Computed values

WC gives a neutral Cd vacancy (next to 2 S and 4 Se) in Cd2SSe in P-1 (36-atom cell, from the pure elements) (remark: doubtful: it includes the strain energy of another functional's geometry) an E_f of 2.11 eV.
DFT-r2SCAN gives a neutral N-site vacancy (site 4 of 5) in InAl5N5P in #8 (36-atom cell, from the pure elements) an E_f of 2.84 eV.
DFT-PBEsol gives a neutral Ba-on-Ca antisite (next to 12 Al, 3 Ba and 1 Ca) in ordered Ba0.25Ca0.75Al2 in #160 (48-atom cell, from the pure elements) an E_f of 0.22 eV.
r2SCAN+SOC predicts that a neutral In-on-Bi antisite in Au4InBiSb2 in #139 (32-atom cell, from the pure elements) (remark: doubtful: it includes the strain energy of another functional's geometry) has an E_f of -0.68 eV.
LAK predicts that a neutral Pt-on-As antisite in CaPtAs in #187 (24-atom cell, from the pure elements) (remark: doubtful: it includes the strain energy of another functional's geometry) has an E_f of 1.34 eV.
DFT-PBEsol gives a neutral Ru-site vacancy in Ru2CoAl3 in #123 (24-atom cell, from the pure elements) an E_f of 1.39 eV.
DFT-r2SCAN predicts that a neutral Sc-site vacancy in Sc4ZrN4 in #87 (36-atom cell, from the pure elements) has an E_f of 4.23 eV.
DFT-r2SCAN gives a neutral N-site vacancy (next to 3 Ca and 3 Sn) in ordered CaSn0.75Ge0.25N2 in #166 (32-atom cell, from the pure elements) an E_f of 2.91 eV.